Calculated properties

r2SCAN, with a whole hole gives (SF₃)(BF₄) (#160) (element: S, hole: whole) an energy of the first inflection in the sulfur K-edge XANES in the full core-hole (FCH) approximation of 2477.8 eV, a S K-edge first-peak energy with a full core hole of 2478.3 eV, an absorption cross-section at the first S K-edge peak with a full core hole of 1.400 Mb and a position of the most intense feature in the sulfur K-edge spectrum calculated with a full 1s hole of 2478.3 eV.

DFT-r2SCAN predicts that Ca3Cr2Si3O12 (Ia-3d) has a magnetic moment of 0.00 μ_B/atom.

DFT-r2SCAN predicts that ThPo₇O₁₆ (#225) has a formation energy of -1.41 eV atom⁻¹.

DFT-r2SCAN predicts that Ge₂SiO₆ (#136) (temperature: 300, grain: 20) has a c-axis lattice thermal conductivity at room temperature from the Boltzmann transport equation with r2SCAN of 42.00 W m⁻¹ K⁻¹.